Computed values

| Compound | System | Theory | Remark | Binding energy (positive if bound) relative to a free H atom (charge +1 before and after) [eV] | Binding energy (positive if bound) relative to a free H atom (charge -1 before and after) [eV] | Binding energy (positive if bound) relative to a free H atom (Fermi level at the CBM of amorphous La2O3) [eV] |
|---|---|---|---|---|---|---|
| an O vacancy with added H near the interface of amorphous La2O3 on amorphous SiO2 | 6.0 Å into the amorphous SiO2 from interface 1 | r²SCAN | one site in one model; includes a wider rearrangement of the stack; not checked against measurements | 4.24 | 4.32 | 2.72 |